Compound; Space group; Case; Method; Theoretical smallest valence-to-conduction band gap at the same k-point [eV]
MgLuNO; P4/mmm; on the lattice of MgScNO; r²SCANh; 1.485